First-principles data

When Al2CuSe3I in Cm is calculated with r2SCAN+rVV10, the volume per atom is 24.9 Å³ per atom.
When Ni6BAs2 in P-62m is calculated with r²SCAN, the bulk modulus K is 201 GPa.
We ran r2SCAN shifted to the HSE06 gap on SnZnP2O7 in P-1 and found that its threshold energy for direct absorption of 1 per micrometer is 4.56 eV, its calculated absorption threshold measured from the band-gap energy is 0.09 eV, its threshold energy for direct absorption of 10 per micrometer is 4.69 eV, its absorption coefficient at 589 nm from direct transitions is 0.00 per μm and its ideal solar cell efficiency η (thickness L = 0.5 μm, direct absorption) is 0.0 %.
We ran r²SCAN on Cu3BaGe2 in C2/m and found that its partial DOS of Ba 5d states at E_F per eV and Ba atom is 0.50, its partial DOS of Cu 3d states at E_F per eV and Cu atom is 0.13, its partial DOS of Ge 4s states at E_F per eV and Ge atom is 0.026 and its partial DOS of Ge 4p states at E_F per eV and Ge atom is 0.53.